anhydrite II (CaSO₄) / HSE06 hybrid DFT / total magnetic moment per atom 0.00 Bohr magnetons per atom
monoclinic NaMnInS₃ (space group P2₁, #4) / r2SCAN meta-GGA / total magnetic moment per atom 0.00 Bohr magnetons per atom
Nd2Ge2O7 (space group C2/m) / r2SCAN meta-GGA (remark: 4f moments left out) / total magnetic moment per atom 0.00 Bohr magnetons per atom
SmAsTe (space group Pnma) / r2SCAN meta-GGA (remark: 4f moments left out) / total magnetic moment per atom 0.00 Bohr magnetons per atom
GeSiC2 (space group I-42d) / HSEsol / total magnetic moment per atom 0.00 Bohr magnetons per atom
Mn4Co2GaAl (space group P1) / r2SCAN meta-GGA / total magnetic moment per atom 2.12 Bohr magnetons per atom
orthorhombic BaRu₄P₄ (space group Cmmm, #65) / r2SCAN+rVV10 / total magnetic moment per atom 0.00 Bohr magnetons per atom
rhombohedral CoHfO₃ (space group R-3, #148) / r2SCAN+U / total magnetic moment per atom 0.00 Bohr magnetons per atom